Calculated properties

Compound; Space group; System; Method; Calculated band gap [eV]
monoclinic BeHgZn3Se5; C2; Imm2 order with 40% unlike pairs; HSE12; 2.1
tetragonal Ni2GeSi; P4/nmm; +3% biaxial strain in the (001) plane; r2SCAN; 0.0
monoclinic Co4PtNi3; C2/m; -2.25% biaxial strain in the (100) plane; PBEsol; 0.0
tetragonal Nb5MoSi2; P-4m2; -; r2SCAN; 0.0